DFT results

At the r²SCAN0 level, Ga₂AlSb₃ in I4̄m2 shows a calculated min. direct gap of 1.762 eV.
At the PBEsol level, Fe₃Ni₂ in C2/m (remark: without LO-TO splitting) shows an ω_max(Γ) of 303 1/cm.
At the HSE06 level, antifluorite Mg₂C (biaxially strained by -1.5% in the (001) plane) shows a lowest Γ-point phonon frequency excluding acoustic modes (imaginary reported as negative) of 378.8 1/cm.
According to PBEsol, RbTaSI₄ in C2 has a formation enthalpy of -1.01 eV atom⁻¹.